Computed values

aq. reaction producing HCl + SiF2(OH)(SiH3) from SiHF2(SiH3) + HOCl, undissociated solutes at 1 mol L⁻¹ in pure water, no explicit solvent molecules
functional: r2SCAN-D4/SMD//B3LYP-D4
remark: checked against only a few measurements
reaction Gibbs energy ΔrG at 25 °C: -370.4 kJ mol⁻¹

aq. reaction producing AsH2Br + AlBrCl2(H2O) from Br2 + AlCl2(AsH2)(H2O), undissociated solutes at 1 mol L⁻¹ in pure water, no explicit solvent molecules
functional: LC-ωPBE-D3(BJ)/SMD//B3LYP-D4
remark: checked against only a few measurements
reaction Gibbs energy ΔrG at 25 °C: -247.7 kJ mol⁻¹